{"compound": "MnLiAs", "space_group": "P4/nmm, tetragonal", "system": "neutral arsenic vacancy (V_{As}), 24-atom supercell", "method": "PBEsol", "remark": "not the ground state", "average outward displacement of the defect's nearest neighbors [angstrom]": -0.101, "largest host-atom relaxation distance [angstrom]": 0.143}
{"compound": "MoNbS2Se2", "space_group": "P3m1, trigonal", "system": "neutral selenium vacancy (V_{Se}) (site 2 of 4), 36-atom supercell", "method": "r²SCAN+D3(BJ)", "average outward displacement of the defect's nearest neighbors [angstrom]": 0.018, "largest host-atom relaxation distance [angstrom]": 0.075}
{"compound": "O3-RhNaO2", "space_group": "R-3m, rhombohedral", "system": "neutral oxygen vacancy (V_{O}), 28-atom supercell", "method": "PBEsol", "average outward displacement of the defect's nearest neighbors [angstrom]": -0.082, "largest host-atom relaxation distance [angstrom]": 0.091}
{"compound": "NaCl-type AlAs", "system": "neutral arsenic vacancy (V_{As}), 54-atom supercell", "method": "r2SCAN", "average outward displacement of the defect's nearest neighbors [angstrom]": 0.234, "largest host-atom relaxation distance [angstrom]": 0.234}
{"compound": "ordered Mg0.5Zn0.5O", "space_group": "R-3m, rhombohedral", "system": "neutral magnesium vacancy (V_{Mg}), 28-atom supercell", "method": "PBEsol", "average outward displacement of the defect's nearest neighbors [angstrom]": 0.179, "largest host-atom relaxation distance [angstrom]": 0.183}
{"compound": "ZnMnTe2", "space_group": "P-4m2, tetragonal", "system": "neutral manganese-on-zinc antisite defect (Mn_{Zn}), 32-atom supercell", "method": "PBEsol", "average outward displacement of the defect's nearest neighbors [angstrom]": 0.032, "largest host-atom relaxation distance [angstrom]": 0.036}
{"compound": "FeSi-type CrSi", "system": "neutral chromium vacancy (V_{Cr}), 32-atom supercell", "method": "PBEsol", "average outward displacement of the defect's nearest neighbors [angstrom]": -0.036, "largest host-atom relaxation distance [angstrom]": 0.207}
{"compound": "ordered W0.75Mo0.25S0.5Se1.5", "space_group": "P3m1, trigonal", "system": "neutral sulfur-on-tungsten antisite defect (S_{W}) (site 2 of 3), 36-atom supercell", "method": "PBE+D3(BJ)", "average outward displacement of the defect's nearest neighbors [angstrom]": 0.063, "largest host-atom relaxation distance [angstrom]": 0.134}
{"compound": "Hf2N2O", "space_group": "I4/mmm, tetragonal", "system": "neutral hafnium vacancy (V_{Hf}), 25-atom supercell", "method": "r2SCAN", "average outward displacement of the defect's nearest neighbors [angstrom]": 0.087, "largest host-atom relaxation distance [angstrom]": 0.107}
{"compound": "Zn2MgS3", "space_group": "P3m1, trigonal", "system": "neutral zinc vacancy (V_{Zn}) (site 1 of 2), +1% biaxial strain in the (0001) plane (cubic {111}), 24-atom supercell", "method": "LDA", "average outward displacement of the defect's nearest neighbors [angstrom]": -0.027, "largest host-atom relaxation distance [angstrom]": 0.168}
{"compound": "RuCuAl4", "space_group": "R-3m", "system": "neutral Ru vacancy, 24-atom cell", "method": "PBEsol", "average outward displacement of the defect's nearest neighbors [angstrom]": 0.013, "largest host-atom relaxation distance [angstrom]": 0.028}
{"compound": "ordered Hf0.75Ti0.25C", "space_group": "R-3m, rhombohedral", "system": "neutral hafnium vacancy (V_{Hf}) (site 2 of 2), 32-atom supercell", "method": "PBE", "average outward displacement of the defect's nearest neighbors [angstrom]": 0.078, "largest host-atom relaxation distance [angstrom]": 0.078}